DFT results

When W2Os5SiB2 in P4/mbm is calculated with r2SCAN, the net spin moment is 0.00 μB per atom.

When orthorhombic Ba2Sr3CaSi2O10 in No. 63 is calculated with HSE06, the calculated energy band gap is 5.43 eV.

When monoclinic MgGa2Te2Se2 in No. 5 is calculated with the study of doping limits (r2SCAN+rVV10, against HSE06's band edges), the p-type doping limit relative to the valence band maximum is 0.84 eV, the upper limit of the Fermi level under n-type doping, measured down from the CBM is 0.81 eV and the lower of the n-type and p-type doping limits is 0.81 eV.

When CsTa4Ni20Cu4Te4 in P4/mmm is calculated with r2SCAN+rVV10, the crystal density is 8.94 g/cm3, the cohesive energy of the solid is 5.05 eV atom⁻¹ and the total density of states (TDOS) at EF is 0.338 per eV per atom.

We ran HSE06, as a correction to r2SCAN on the tetragonal SmPS4 (101) surface in No. 142 (remark: 4f levels left out) and found that its electron affinity χ calculated with HSE06 is 3.34 eV.

When the tetragonal ScMg2Ir2 (001) surface in No. 139 (sites: 2) is calculated with the study of adsorption in the RPA (on RPBE's orbitals and structures), the energy of on-top CO relative to the most favourable alternative site in the random-phase approximation is 0.05 eV.

When orthorhombic silver copper sulfide (AgCuS) in No. 63 is calculated with the study of doping limits (r2SCAN, against HSE06's band edges), the upper limit of the Fermi level under n-type doping, measured down from the CBM is 0.57 eV.

We ran r2SCAN on the (102) surface of La2O2Te in I4/mmm and found that its γ_surf is 0.77 J/m2.

We ran r2SCAN+U on rhombohedral Ac4FeAl3O12 in No. 166 and found that its maximum local magnetic moment is 3.99 μ_B, its magnetisation μ0M is 0.00 T and its magnetic energy difference ΔE = E_other − EFM (lowest-energy other order) is -8 meV per magnetic atom.

When the hexagonal Hf5As4 (10-10) surface in No. 193 is calculated with r2SCAN, the γ_surf is 1.20 J/m2.

When hcp cadmium metal in No. 194 (spin-paired calculation) is calculated with r2SCAN, the ΔHf is 0.00 eV atom⁻¹. As measured, Cd (α) has a formation enthalpy of -0.14 kcal/mol.

When orthorhombic Ti4Si2Te in No. 64 is calculated with r2SCAN, the volume is 16.7 Å³/atom.